Calculated properties

- CoFeNi [P3m1, #156]: GGA-PBE density of states N(E) averaged over approximately EF ± 0.2 eV 1.225 states/eV per atom, average Fermi velocity 2.453 10⁵ m/s, spin polarization near the Fermi level -71.55 %, max. atomic spin moment ms 2.521 μB
- CoPd [R-3m, #166], (11-20) surface, 8.0 Å thick film: GGA-PBE density of states N(E) averaged over approximately EF ± 0.2 eV 1.267 states/eV per atom, spin polarization near the Fermi level -75.09 %, max. atomic spin moment ms 2.046 μB